Computed values

[r²SCAN+DMFT at 600 K with a fixed double counting, paramagnetic] NiCu2N (P4/mmm, no. 123), double counting: fixed, kelvin: 600: paramagnet's gap by DMFT = 0.0 eV
[r²SCAN+DMFT at 600 K with a fixed double counting, paramagnetic] TiTaFe4Al2 (P4/mmm, no. 123), double counting: fixed, kelvin: 600: paramagnet's gap by DMFT = 0.0 eV, mass enhancement by DMFT = 1.34, electronic heat capacity coefficient γ by DMFT, per formula unit = 27.8 mJ/(mol K²), paramagnet's largest lasting local moment along one axis by DMFT = 0.23 μB, largest instantaneous local moment along one axis by DMFT = 1.60 μB
[r²SCAN+DMFT at 600 K with a fixed double counting, paramagnetic] Ni2Pd4Pt3 (I4/mmm, no. 139), double counting: fixed, kelvin: 600: paramagnet's gap by DMFT = 0.0 eV, mass enhancement by DMFT = 1.29
[r²SCAN+DMFT at 600 K with a fixed double counting, paramagnetic] Mn2ZnB2 (Cmmm, no. 65), double counting: fixed, kelvin: 600: paramagnet's gap by DMFT = 0.0 eV, paramagnet's largest lasting local moment along one axis by DMFT = 0.60 μB, largest instantaneous local moment along one axis by DMFT = 2.03 μB
[r²SCAN+DMFT at 600 K with a fixed double counting, paramagnetic] Fe4CoAs4 (I4/m, no. 87), double counting: fixed, kelvin: 600: paramagnet's gap by DMFT = 0.0 eV, paramagnet's largest lasting local moment along one axis by DMFT = 1.12 μB
[r²SCAN+DMFT at 600 K with a fixed double counting, paramagnetic] iron palladium (P2/m, no. 10), double counting: fixed, kelvin: 600: paramagnet's gap by DMFT = 0.0 eV, paramagnet's largest lasting local moment along one axis by DMFT = 2.67 μB, largest instantaneous local moment along one axis by DMFT = 2.85 μB
[PBEsol+DMFT at 600 K, paramagnetic] FeWN2 (P63/mmc, no. 194), double counting: following, kelvin: 600: paramagnet's gap by DMFT = 1.4 eV, paramagnet's largest lasting local moment along one axis by DMFT = 3.72 μB, largest instantaneous local moment along one axis by DMFT = 3.76 μB
[r²SCAN+DMFT at 600 K, paramagnetic] Li5V12O30 (C2/m, no. 12), double counting: following, kelvin: 600: paramagnet's gap by DMFT = 0.0 eV